DFT results

Cd1 Cs1 Cu1 O2 (space group P2/c) by r²SCAN → average volume per atom 19.8 Å³ per atom
Br1 Cl1 Ir2 Te2 (space group Pmm2) by r2SCAN+rVV10 → average volume per atom 24.4 Å³ per atom
Ca1 Eu2 O8 V2 (space group R-3m) by r²SCAN → average volume per atom 13.4 Å³ per atom
Ru4Ga3Al (space group Pmmm) by r²SCAN → average volume per atom 13.4 Å³ per atom